Simulation summary

We ran DFT-PBEsol on a neutral indium antisite on the platinum site (In_Pt) (next to 6 Ce and 3 In) in CePtIn (P-62m) (periodic cell with 27 atoms) and found that its average outward relaxation of the first-neighbor shell around the defect is 0.090 Å and its largest displacement magnitude among host-lattice atoms is 0.130 Å.

We ran DFT-r2SCAN on a neutral Sr vacancy in SrRh4Si3 (P4/mmm) (32-atom cell) and found that its average outward relaxation of the first-neighbor shell around the defect is -0.017 Å and its largest displacement magnitude among host-lattice atoms is 0.050 Å.

When a neutral nitrogen vacancy (V_N) (site 2 of 3) in Hf5TiN5 (C2/m) (periodic cell with 33 atoms) is calculated with DFT-r2SCAN, the average outward relaxation of the first-neighbor shell around the defect is 0.043 Å and the largest displacement magnitude among host-lattice atoms is 0.122 Å.

When a neutral zinc antisite on the tin site (Zn_Sn) (site 2 of 2) in Cd3ZnSn2O8 (Pm) (periodic cell with 28 atoms) is calculated with DFT-r2SCAN, the average outward relaxation of the first-neighbor shell around the defect is -0.021 Å and the largest displacement magnitude among host-lattice atoms is 0.055 Å.

When a neutral phosphorus antisite on the antimony site (P_Sb) (site 2 of 5) in In5AlPSb5 (P1) (periodic cell with 36 atoms) is calculated with DFT-r2SCAN, the average outward relaxation of the first-neighbor shell around the defect is -0.210 Å and the largest displacement magnitude among host-lattice atoms is 0.240 Å.

When a neutral tin vacancy (V_Sn) (8-fold site) in shandite Co3Sn2S2 (periodic cell with 28 atoms) is calculated with DFT-PBEsol, the average outward relaxation of the first-neighbor shell around the defect is 0.067 Å and the largest displacement magnitude among host-lattice atoms is 0.094 Å.

When a neutral tungsten vacancy (V_W) in Nb2WCo9 (P4/mmm) (periodic cell with 48 atoms) is calculated with DFT-r2SCAN, the average outward relaxation of the first-neighbor shell around the defect is -0.044 Å and the largest displacement magnitude among host-lattice atoms is 0.088 Å.

When a neutral In-on-As antisite (5-fold site) in In3AsSb2 (Cm) (24-atom cell) is calculated with DFT-PBEsol, the average outward relaxation of the first-neighbor shell around the defect is 0.143 Å and the largest displacement magnitude among host-lattice atoms is 0.437 Å.

When a neutral beryllium vacancy (V_Be) (14-fold site) in Be12Mo (I4/mmm) (periodic cell with 52 atoms) is calculated with DFT-r2SCAN, the average outward relaxation of the first-neighbor shell around the defect is 0.009 Å and the largest displacement magnitude among host-lattice atoms is 0.097 Å.

We ran DFT-r2SCAN on a neutral titanium antisite on the ruthenium site (Ti_Ru) in TiRuO3 (R-3) (periodic cell with 40 atoms) and found that its average outward relaxation of the first-neighbor shell around the defect is -0.087 Å and its largest displacement magnitude among host-lattice atoms is 0.259 Å.

When a neutral Sb vacancy in Cs2AuSb (Cmcm) (32-atom cell) is calculated with DFT-r2SCAN, the average outward relaxation of the first-neighbor shell around the defect is -0.322 Å and the largest displacement magnitude among host-lattice atoms is 0.493 Å.

We ran DFT-r2SCAN on a neutral sulfur vacancy (V_S) (site 3 of 6) in Cd2ZnS3 (Cm) (periodic cell with 36 atoms) and found that its average outward relaxation of the first-neighbor shell around the defect is -0.036 Å and its largest displacement magnitude among host-lattice atoms is 0.693 Å.

When a neutral copper antisite on the aluminum site (Cu_Al) (next to 9 Al and 3 Cu) in TiCuAl2 (P1) (periodic cell with 36 atoms) is calculated with DFT-r2SCAN, the average outward relaxation of the first-neighbor shell around the defect is -0.035 Å and the largest displacement magnitude among host-lattice atoms is 0.066 Å.

We ran DFT-r2SCAN on a neutral silicon antisite on the selenium site (Si_Se) (site 2 of 2) in Y4SiSe3 (I4/mmm) (periodic cell with 32 atoms) and found that its average outward relaxation of the first-neighbor shell around the defect is -0.079 Å and its largest displacement magnitude among host-lattice atoms is 0.089 Å.

When a neutral silicon vacancy (V_Si) (site 4 of 6) in SnSi3 (P1) (periodic cell with 32 atoms) is calculated with DFT-r2SCAN, the average outward relaxation of the first-neighbor shell around the defect is -0.282 Å and the largest displacement magnitude among host-lattice atoms is 0.912 Å.

When a neutral aluminum antisite on the platinum site (Al_Pt) (site 2 of 3) in Y2Pt4Al3Ge (P-4m2) (periodic cell with 30 atoms) is calculated with DFT-r2SCAN, the average outward relaxation of the first-neighbor shell around the defect is 0.087 Å and the largest displacement magnitude among host-lattice atoms is 0.122 Å.

We ran DFT-r2SCAN on a neutral nickel antisite on the cobalt site (Ni_Co) (site 1 of 3) in La2Co3NiSi4 (P-4m2) (periodic cell with 30 atoms) and found that its average outward relaxation of the first-neighbor shell around the defect is 0.039 Å and its largest displacement magnitude among host-lattice atoms is 0.043 Å.

We ran DFT-r2SCAN on a neutral copper vacancy (V_Cu) in Ca3Cu2O5 (Immm) (periodic cell with 50 atoms) and found that its average outward relaxation of the first-neighbor shell around the defect is 0.150 Å and its largest displacement magnitude among host-lattice atoms is 0.200 Å.

We ran DFT-r2SCAN on a neutral platinum antisite on the gallium site (Pt_Ga) (10-fold site) in BaPt2CuGa4 (R-3m) (periodic cell with 32 atoms) and found that its average outward relaxation of the first-neighbor shell around the defect is 0.013 Å and its largest displacement magnitude among host-lattice atoms is 0.395 Å.

When a neutral palladium vacancy (V_Pd) (site 3 of 3) in Pd5Cu3 (Cmmm) (periodic cell with 32 atoms) is calculated with DFT-r2SCAN, the average outward relaxation of the first-neighbor shell around the defect is -0.057 Å and the largest displacement magnitude among host-lattice atoms is 0.094 Å.

When a neutral chromium antisite on the hafnium site (Cr_Hf) in HfCrAl6 (P4/mmm) (periodic cell with 32 atoms) is calculated with DFT-r2SCAN, the average outward relaxation of the first-neighbor shell around the defect is -0.036 Å and the largest displacement magnitude among host-lattice atoms is 0.079 Å.

We ran DFT-r2SCAN on a neutral germanium vacancy (V_Ge) (5-fold site) in SrZn4Ge3 (P4/mmm) (periodic cell with 32 atoms) and found that its average outward relaxation of the first-neighbor shell around the defect is -0.262 Å and its largest displacement magnitude among host-lattice atoms is 0.296 Å.

When a neutral gold antisite on the indium site (Au_In) in Sc2Au3In (P-3m1) (periodic cell with 36 atoms) is calculated with DFT-r2SCAN, the average outward relaxation of the first-neighbor shell around the defect is -0.015 Å and the largest displacement magnitude among host-lattice atoms is 0.158 Å.

We ran DFT-r2SCAN on a neutral germanium antisite on the silicon site (Ge_Si) (site 6 of 9) in Sn2GeSi9 (P1) (periodic cell with 24 atoms) and found that its average outward relaxation of the first-neighbor shell around the defect is 0.029 Å and its largest displacement magnitude among host-lattice atoms is 0.035 Å.

We ran DFT-r2SCAN on a neutral barium antisite on the lanthanum site (Ba_La) in BaLaAgS3 (C2/m) (periodic cell with 36 atoms) and found that its average outward relaxation of the first-neighbor shell around the defect is 0.204 Å and its largest displacement magnitude among host-lattice atoms is 0.556 Å.

We ran DFT-r2SCAN on a neutral S vacancy (site 2 of 2) in La4GeAsS2 (P2/m) (32-atom cell) and found that its average outward relaxation of the first-neighbor shell around the defect is 0.045 Å and its largest displacement magnitude among host-lattice atoms is 0.059 Å.

We ran DFT-PBEsol on a neutral vanadium vacancy (Vac_V) in V3Cu (Pm-3n) (periodic cell with 32 atoms) and found that its average outward relaxation of the first-neighbor shell around the defect is -0.013 Å and its largest displacement magnitude among host-lattice atoms is 0.131 Å.

We ran DFT-r2SCAN on a neutral scandium vacancy (V_Sc) in ScCoP (Pnma) (periodic cell with 24 atoms) and found that its average outward relaxation of the first-neighbor shell around the defect is -0.028 Å and its largest displacement magnitude among host-lattice atoms is 0.142 Å.

We ran DFT-r2SCAN on a neutral S vacancy in Sr4SSe3 (P2/c) (32-atom cell) and found that its average outward relaxation of the first-neighbor shell around the defect is 0.019 Å and its largest displacement magnitude among host-lattice atoms is 0.022 Å.

When a neutral zirconium antisite on the magnesium site (Zr_Mg) (14-fold site) in Mg3ZrCu4 (R-3m) (periodic cell with 32 atoms) is calculated with DFT-r2SCAN, the average outward relaxation of the first-neighbor shell around the defect is 0.022 Å and the largest displacement magnitude among host-lattice atoms is 0.155 Å.

When a neutral gold vacancy (V_Au) in TiFe4Au (F-43m) (periodic cell with 24 atoms) is calculated with DFT-PBEsol (remark: doubtful), the average outward relaxation of the first-neighbor shell around the defect is -0.035 Å and the largest displacement magnitude among host-lattice atoms is 0.067 Å.

We ran r2SCAN+D3(BJ) on a neutral selenium vacancy (V_Se) (6-fold site) in Mg2Al2Se3Te2 (P-3m1) (periodic cell with 36 atoms) and found that its average outward relaxation of the first-neighbor shell around the defect is -0.024 Å and its largest displacement magnitude among host-lattice atoms is 0.058 Å.